Compound & Symmetry & System & Functional & Remark & Effective mass of electrons [m₀] \\
\hline
Mo$_3$S$_2$Se$_4$ & Cm, no. 8 & - & r2SCAN+D3(BJ) & doubtful & 0.64 \\
SbSeCl & P2$_1$/m, no. 11 & free-standing 2D crystal, thickness of 3 layers & EV93 & - & 0.30 \\
NbK$_3$Se$_2$Te$_2$ & Fmm2, no. 42 & - & HISS & - & 0.99 \\
Mg6STeSe4 & C2/m, No. 12 & - & GLLB-SC & doubtful & 0.33 \\
GaAg$_2$BO$_4$ & I-4, no. 82 & - & r²SCAN & - & 0.31 \\
Pb6Te3Se2S & Pmm2 & - & r²SCAN & doubtful & 0.18 \\
InSbS & Cm, no. 8 & free-standing 2D crystal, 1 monolayer & LDA & - & 0.71 \\
VMg$_2$I$_6$ & C2/m, no. 12 & free-standing 2D crystal, 1 monolayer & LDA & - & 1.46 \\
Ag$_2$BeSiSe$_4$ & I-4, no. 82 & - & MVS & - & 0.22 \\
monoclinic PbCdI4 & C2/m & free-standing 2D crystal, thickness 1 layer & r2SCAN+D3(BJ) & - & 0.75 \\
ordered HfS$_{1.5}$Se$_{0.5}$ & Pm, no. 6 & free-standing 2D crystal, 1 monolayer & r2SCAN+D3(BJ) & doubtful & 0.43 \\
SnCaSr & F-43m, no. 216 & - & GGA-PBEsol & - & 0.44 \\
YSc2N3 & P4/nmm & - & MS-PBEl & doubtful & 0.22 \\
ordered In$_{0.5}$Ga$_{0.5}$S & C2/c, no. 15 & - & r2SCAN+SOC & - & 0.30 \\
Ga2SeS & P2/m & - & HISS & doubtful & 0.24 \\
ScTeI & Pmmn & sheet, 3 layers & LDA & doubtful & 0.62 \\
Ga$_4$SiGeSe$_2$ & I-4, no. 82 & - & GGA-PBEsol & - & 0.04 \\
Na2ThAg2Se4 & C2/m & - & GGA-PBEsol & - & 0.26 \\
SbAt$_3$ & R-3, no. 148 & free-standing 2D crystal, thickness of 2 layers & r2SCAN+D3(BJ) & - & 0.25 \\
AlGeTe$_3$ & P-31m, no. 162 & free-standing 2D crystal, 1 monolayer & HISS & - & 0.54 \\
Au$_6$Rb$_4$Cs$_2$Sb$_3$As & Pm, no. 6 & - & r²SCAN & - & 0.28 \\
GeSbSe & C2/m, no. 12 & - & r2SCAN+rVV10 & doubtful: the gap is so narrow that the bands may be inverted & 0.47 \\
1T-SnSSe & - & free-standing 2D crystal, 1 monolayer & LDA & - & 0.32 \\
ZrS$_2$ (zirconium(IV) sulfide) & R-3m, no. 166 & free-standing 2D crystal, thickness of 3 layers & HSE06+D3 & - & 0.48 \\
BiSeI (bismuth selenoiodide) & P2$_1$/m, no. 11 & free-standing 2D crystal, thickness of 3 layers & rVV10 & - & 0.18 \\
ScSe$_2$ & P-1, no. 2 & - & r2SCAN+D3(BJ) & - & 0.46 \\
PtHf$_3$S$_8$ & P2/m, no. 10 & free-standing 2D crystal, thickness of 2 layers & rVV10 & - & 0.59 \\
Cd$_2$Ag$_3$CuI$_8$ & C2, no. 5 & - & GFN1-xTB (tight binding) & - & 0.48 \\
InAl2Se3 & C2/m & - & r2SCAN+D3(BJ) & - & 0.36 \\
ZnSnS3 & R-3 & - & rev-vdW-DF2 & - & 0.12 \\
TaYSrBaO$_6$ & I-4, no. 82 & - & MN12-L & doubtful & 0.85 \\
Ca5MgTe4S2 & C2/m & - & HSE & doubtful & 0.38 \\